Calculated properties

- zinc-blende AlP (F-43m), Ir substituting for Al, 1 in 27: DFT-LDA (remark: doubtful: it includes the strain energy of another functional's geometry) substitution energy 2.5 eV
- SrAgTeF (#129), Sb at the Te position, 1 out of 8: r²SCAN substitution energy 1.4 eV
- Ag4Sn2Se5 (C2/m), Bi substituting for Sn, 1 in 6: GGA-PBEsol substitution energy 0.1 eV
- Heusler MnCo2Ge, Pt at the Mn position, 1 out of 8: optB86b-vdW (remark: doubtful: it includes the strain energy of another functional's geometry) substitution energy 1.1 eV